First-principles data

Pt substituting for Ta in M-type LuTaO4 (space group C2/c) (1 in 4) was studied in r²SCAN, where its substitution energy equals 10.71 eV.
The (010) surface of TlNi3O6 (space group C2/m) (16.9 Å film) was studied in HSE06, where its net magnetic moment equals 0.10 μB per atom.
A neutral In-site vacancy (site 4 of 4) in In4Ga2P3Sb3 (space group P1, No. 1) (36-atom host supercell, chemical potentials taken from the elemental phases) was studied in LDA (remark: doubtful: it includes the strain energy of another functional's geometry), where its formation energy equals 1.82 eV.
A neutral Al-on-In antisite (site 1 of 3) in In3GaAl2As6 (space group Cm, No. 8) (36-atom supercell) was studied in HSE06, where its calculated widest gap near the Fermi level equals 1.226 eV and its calculated gap between filled and empty levels equals 1.226 eV.
Within rev-vdW-DF2, a 2D sheet of Na2PtI6 (space group R-3, No. 148) (layer count 2) is found to have an ionization potential of 6.42 eV.
A P atom occupying a Mo lattice site in 2H-molybdenum(IV) telluride (space group P6_3/mmc, No. 194) (site fraction 1/8) was studied in HSE06 (remark: doubtful: it includes the strain energy of another functional's geometry), where its substitution energy equals 3.40 eV.
Within GW (G₀W₀@r2SCAN), a (001) slab of ullmannite-type IrSbSe (6.2 Å slab) is found to have a calculated smallest direct gap of 1.014 eV.
A Hf atom occupying a Sc lattice site in Sc3MoO6 (space group R-3, No. 148) (site fraction 1/12) was studied in DD-RSH-CAM, where its calculated widest gap near the Fermi level equals 2.174 eV, its calculated gap between filled and empty levels equals 2.174 eV, its net spin moment of the cell equals 11 μB and its largest spin moment on one atom equals 1.977 μB.